Simulation summary

compound; symmetry; case; method; remark; result
RbLiTeCl6; P312; -; PET-OMat-S (machine-learned potential); -; "shear modulus (VRH average) 5.23 GPa; Young's modulus E in the Hill approximation 13.70 GPa; elastic constant C11 22.62 GPa; elastic constant C12 9.90 GPa; elastic constant C13 7.87 GPa; elastic constant C33 14.54 GPa"
CaAgAsO4; I-4; -; PBEsol; -; Debye temperature from elastic constants 154.2 K
YAgIn5; P4/mmm; Cd replacing In (12-fold site), substituted fraction x = 1/20; vdW-DF-cx; doubtful: it includes the strain energy of another functional's geometry; substitutional energy -0.18 eV
NbAuAl; I4mm; neutral Au monovacancy, 27-atom cell, chemical potentials of the pure elements; r2SCAN; -; E_f 1.14 eV
CaSn2O4; Imma; Ge replacing Sn (6-fold site), substituted fraction x = 1/8; HSE06; -; "computed largest gap near EF 2.381 eV; computed ε(lowest unoccupied) − ε(highest occupied) 2.381 eV"
LaY2Ga6; R-3m; -; r2SCAN; -; "density of states within about 0.4 eV of the Fermi energy 0.401 states/eV per atom; shear modulus (VRH average) 59.46 GPa; Young's modulus E in the Hill approximation 142.5 GPa; formation energy referenced to the P6/mmm phases of LaGa2 and YGa2 12.36 meV atom⁻¹; Poisson's ratio (Hill) 0.198; vL (polycrystal) 5.048 km/s"
Hg2AlIn7Sb8Te2; Pm; -; r2SCAN; doubtful: the gap is so narrow that the bands may be crossed or inverted; computed Eg 0.12 eV
InGaAlN3; Cc; Hg replacing In, substituted fraction x = 1/6; HSEsol; -; "computed largest gap near EF 1.561 eV; total spin moment per cell 1 μ_B; highest spin moment of any atom 0.528 μ_B"
LiBaAlF6; P312; (11-20) facet, 7.7 Å thick layer; HSE06; -; computed Eg 7.81 eV
Hf6VAs2; P-62m; (10-10) facet, 6.4 Å thick layer; r2SCAN+SOC; -; WF 3.78 eV
Ba2Cu2Cd2S5; C2/m; (100) facet, 19.9 Å thick layer; PBEsol; -; surface formation energy 0.50 J/m2
La2MnRh3Sb4; P-4m2; neutral Sb-on-Rh antisite (4-fold site), 30-atom cell, chemical potentials of the pure elements; rev-vdW-DF2; doubtful: it includes the strain energy of another functional's geometry; E_f 2.37 eV